Simulation summary

Al4Ru5Ta [P4/mmm, tetragonal] by PET-OMAD-S (machine-learned potential) → bulk modulus K 214 GPa
ClFeMoO4 [P4/nmm, tetragonal] by rVV10 → bulk modulus K 37 GPa
AuGaS2 [P42/m, tetragonal], on the lattice of AuAlS2 by PBEsol (remark: doubtful: it relaxed to a cell whose proportions differ from the given one's by over 8%) → bulk modulus K 15 GPa
LaRuSiSn [P21/m, monoclinic], on the lattice of LaRuGeSi by MACE-MPA-0 (machine-learned potential) → bulk modulus K 160 GPa
HfN3Ti2 [P21/m, monoclinic] by MACE-MPA-0 (machine-learned potential) → bulk modulus K 254 GPa
AlGaNi3Ta [Pmma, orthorhombic] by MACE-MPA-0 (machine-learned potential) → bulk modulus K 177 GPa
BaO6SrZr2 [Pmm2, orthorhombic] by SevenNet-l3i5+D3(BJ) (machine-learned potential) → bulk modulus K 147 GPa
Y5Se4S [I4/mmm] by PET-OMAD-S (machine-learned potential) → bulk modulus K 86 GPa